First-principles data

molybdenum selenide MoSe2 [P21/m], isolated sheet, 1 ML by DFT (LDA) (remark: doubtful: it includes the strain energy of another functional's geometry) -> formation energy -0.55 eV per atom
Sn3SiGe3C [P3m1] by DFT-PBEsol -> formation energy 0.53 eV per atom
niobium phosphide NbP [I41md] by DFT-PBEsol -> formation energy -1.11 eV per atom
CdI2-type PtSe2, isolated sheet, 3-layer stack by DFT (LDA) -> density of states at the Fermi level 0.175 states/eV per atom
Fe3Ge [Pm-3m], (111) surface, 6.3 Å film by DFT-PBE -> mean distance to the nearest neighbour 2.525 Å, distance between the film's outermost nuclei 4.613 Å, shortest distance between two atoms 2.510 Å
IrCoSi2 [P21], (100) surface, 13.7 Å film by DFT-PBE (remark: doubtful: it includes the strain energy of another functional's geometry) -> surface energy 2.13 J/m²
In2PAs [P3m1] by revTPSS -> theoretical band gap 0.32 eV
titanium nitride Ti3N2 [R-3c], (0001)-oriented surface, film thickness 9.5 Å by r²SCAN+rVV10 (remark: doubtful: it includes the strain energy of another functional's geometry) -> surface energy 3.36 J/m²